Task: estimate the r²SCAN result for antimony replacing tin (SbSn) (site 1 of 4) in ordered Sn0.5Ge0.5 [R3m] (on 1 of 16 sublattice sites).
Answer: density of states within about 0.4 eV of the Fermi level 0.146 states/eV per atom

Task: estimate the optB88-vdW result for Ti substituting for Pd in TaPd2 [Immm] (1 in 18).
Answer: density of states within about 0.4 eV of the Fermi level 0.686 states/eV per atom

Task: estimate the PBEsol result for Y3Rh2AuIn3 [P31m].
Answer: density of states within about 0.4 eV of the Fermi level 0.629 states/eV per atom

Q: What does r2SCAN+D3(BJ)+SOC give for hafnium replacing zirconium (HfZr) in Y5Zr3N8 [R-3m] (on 1 of 6 sublattice sites)?
A: The density of states within about 0.4 eV of the Fermi level is 0.204 states/eV per atom.

Task: estimate the r²SCAN result for TiWNiCu [P4mm].
Answer: density of states within about 0.4 eV of the Fermi level 0.748 states/eV per atom, spin polarisation near the Fermi level 11.35 % and largest spin moment on one atom 0.612 μB

Q: What does PBEsol give for MgAg3 [C2/m]?
A: The density of states within about 0.4 eV of the Fermi level is 0.256 states/eV per atom.

Q: What does HSE06 give for ZrTi2VN4 [R-3m]?
A: The density of states within about 0.4 eV of the Fermi level is 0.357 states/eV per atom.

Task: estimate the HSE06 result for tellurium replacing selenium (TeSe) in ordered PdSe0.5S1.5 [P21] (on 1 of 4 sublattice sites).
Answer: density of states within about 0.4 eV of the Fermi level 0.023 states/eV per atom

Q: What does r²SCAN give for gallium replacing boron (GaB) in AlB2-type yttrium diboride (on 1 of 16 sublattice sites)?
A: The density of states within about 0.4 eV of the Fermi level is 0.299 states/eV per atom.

Q: What does v2-sregTM give for SrPt3P [Pm]?
A: The density of states within about 0.4 eV of the Fermi level is 0.498 states/eV per atom.

Q: What does r²SCAN give for WPO4F [C2/c]?
A: The density of states within about 0.4 eV of the Fermi level is 0.655 states/eV per atom.

Task: estimate the r2SCAN+rVV10 result for a neutral missing iridium atom (VIr) (site 2 of 2) in MnIr3 [I4/mmm] (cell size N_atoms = 32).
Answer: density of states within about 0.4 eV of the Fermi level 0.818 states/eV per atom, net spin moment of the cell 0.000 μB and largest spin moment on one atom 3.673 μB

Task: estimate the HISS result for V6RhPt [Pm-3].
Answer: density of states within about 0.4 eV of the Fermi level 0.628 states/eV per atom

Task: estimate the r²SCAN result for calcium replacing iron (CaFe) (next to 4 Fe and 4 Ga) in D03 Fe3Ga [Fm-3m] (on 1 of 24 sublattice sites).
Answer: density of states within about 0.4 eV of the Fermi level 0.674 states/eV per atom, spin polarisation near the Fermi level -51.57 % and largest spin moment on one atom 2.806 μB

Q: What does r²SCAN give for zirconium replacing vanadium (Zr_V) in TaVSi2As2 [P4mm] (on 1 of 4 sublattice sites)?
A: The density of states within about 0.4 eV of the Fermi level is 0.257 states/eV per atom.

Q: What does HSE06 give for Pd2AuZn [P4/mmm]?
A: The density of states within about 0.4 eV of the Fermi level is 0.258 states/eV per atom, the shear modulus (Hill average) is 43.89 GPa, the Young's modulus (Hill average) is 120.0 GPa, the elastic constant C11 is 208.3 GPa, the elastic constant C12 is 92.86 GPa and the elastic constant C13 is 145.2 GPa.

Q: What does r²SCAN give for RhNi2Si3 [P4/mmm]?
A: The density of states within about 0.4 eV of the Fermi level is 0.444 states/eV per atom.

Task: estimate the HSE06 result for selenium replacing tellurium (SeTe) (site 1 of 2) in Sn5Te6 [C2/m] (on 1 of 18 sublattice sites).
Answer: density of states within about 0.4 eV of the Fermi level 0.427 states/eV per atom

Task: estimate the r²SCAN result for cobalt replacing iron (CoFe) in Ba3RuFe2O9 [P-3m1] (on 1 of 4 sublattice sites).
Answer: density of states within about 0.4 eV of the Fermi level 0.296 states/eV per atom, spin polarisation near the Fermi level 27.95 %, net spin moment of the cell 21.69 μB and largest spin moment on one atom 3.627 μB

Q: What does r²SCAN give for gold replacing palladium (AuPd) in Ba4Pd3 [I-43d] (on 1 of 12 sublattice sites)?
A: The density of states within about 0.4 eV of the Fermi level is 0.575 states/eV per atom.

Task: estimate the WC result for Ag13In3 [Amm2] (remark: doubtful).
Answer: density of states within about 0.4 eV of the Fermi level 0.261 states/eV per atom

Q: What does r²SCAN give for Sn substituting for Al in YGaAl2 [P4/mmm] (1 in 16)?
A: The density of states within about 0.4 eV of the Fermi level is 0.329 states/eV per atom.

Task: estimate the BLYP result for manganese replacing magnesium (MnMg) (next to 4 In and 8 Mg) in ordered Mg3In0.5Al0.5 [P4/mmm] (on 1 of 24 sublattice sites).
Answer: density of states within about 0.4 eV of the Fermi level 0.441 states/eV per atom, spin polarisation near the Fermi level -6.48 % and largest spin moment on one atom 3.487 μB

Task: estimate the LDA result for MgZr3N [Pmmm].
Answer: density of states within about 0.4 eV of the Fermi level 0.659 states/eV per atom